Computed values

When O3SiTi (C2/m, No. 12) is calculated with r2SCAN+U+rVV10, the shear modulus is 56 GPa and the modulus of elasticity in tension is 148 GPa.
When intermetallic TaCu3 (P4/mmm, No. 123) is calculated with DFT-r2SCAN, the shear modulus is 48 GPa and the modulus of elasticity in tension is 133 GPa.
We ran DFT-r2SCAN on strontium protactinium tungsten fluoride (Sr7Pa4WF44) (P1, No. 1) and found that its shear modulus is 14 GPa and its modulus of elasticity in tension is 37 GPa.
We ran DFT-r2SCAN on GaN4PZn2 (Pmn2_1, No. 31) and found that its shear modulus is 107 GPa and its modulus of elasticity in tension is 272 GPa.
When N2SeZr2 (P6_3/mmc, No. 194) is calculated with DFT-r2SCAN, the shear modulus is 76 GPa and the modulus of elasticity in tension is 197 GPa.
When LiIn2AsSe2 (I-4m2) is calculated with r2SCAN+rVV10, the shear modulus is 19 GPa and the modulus of elasticity in tension is 49 GPa.
We ran DFT-PBEsol on yttrium bismuth oxide (Y2BiO2) (I4/mmm, No. 139) and found that its shear modulus is 38 GPa and its modulus of elasticity in tension is 97 GPa.
We ran r2SCAN+U on As2Ni2O8Sr (R-3, No. 148) and found that its shear modulus is 46 GPa and its modulus of elasticity in tension is 113 GPa.
When titanium niobium carbide (TiNb2C2) (C2/c, No. 15) is calculated with DFT-PBEsol, the shear modulus is 108 GPa and the modulus of elasticity in tension is 279 GPa.
We ran DFT-r2SCAN on intermetallic CaZn (Cmcm, No. 63) and found that its shear modulus is 15 GPa and its modulus of elasticity in tension is 39 GPa.
When strontium calcium tungsten oxide (Sr2CaWO6) (P2_1/c, No. 14) is calculated with r2SCAN+U, the shear modulus is 65 GPa and the modulus of elasticity in tension is 167 GPa.
When BaP2Si (C2/c, No. 15) is calculated with r2SCAN+rVV10, the shear modulus is 34 GPa and the modulus of elasticity in tension is 86 GPa.
We ran DFT-r2SCAN on intermetallic Sc2Cu2In (P4/mbm, No. 127) and found that its shear modulus is 47 GPa and its modulus of elasticity in tension is 120 GPa.
We ran r2SCAN+rVV10 on GeSb2Se4 (R-3m, No. 166) and found that its shear modulus is 26 GPa and its modulus of elasticity in tension is 64 GPa.
When cesium sodium gadolinium iodide (Cs2NaGdI6) (Fm-3m, No. 225) is calculated with DFT-r2SCAN, the shear modulus is 7 GPa and the modulus of elasticity in tension is 19 GPa.
When dysprosium niobium silicide (Dy2Nb3Si4) (Pnma, No. 62) is calculated with DFT-r2SCAN, the shear modulus is 102 GPa and the modulus of elasticity in tension is 249 GPa.
We ran DFT-r2SCAN on scandium zinc nitride (Sc3Zn3N) (Fd-3m, No. 227) and found that its shear modulus is 84 GPa and its modulus of elasticity in tension is 202 GPa.
When CGeTi2 MAX phase is calculated with DFT-r2SCAN, the shear modulus is 115 GPa and the modulus of elasticity in tension is 281 GPa.
When scandium platinum silicide (ScPtSi) (Pnma, No. 62) is calculated with DFT-r2SCAN, the shear modulus is 68 GPa and the modulus of elasticity in tension is 178 GPa.
When cesium bismuth mercury telluride (CsBiHgTe3) (Cmcm, No. 63) is calculated with r2SCAN+rVV10, the shear modulus is 14 GPa and the modulus of elasticity in tension is 35 GPa.
When yttrium hafnium zirconium nitride (YHfZr2N4) (R3m, No. 160) is calculated with DFT-r2SCAN, the shear modulus is 155 GPa and the modulus of elasticity in tension is 384 GPa.
When magnesium niobium boride (MgNb2B6) (P6/mmm, No. 191) is calculated with DFT-r2SCAN, the shear modulus is 233 GPa and the modulus of elasticity in tension is 533 GPa.
When beta-SiZr is calculated with DFT-r2SCAN, the shear modulus is 99 GPa and the modulus of elasticity in tension is 243 GPa.
When HgGeTe (Imm2) is calculated with r2SCAN+rVV10, the shear modulus is 12 GPa and the modulus of elasticity in tension is 34 GPa.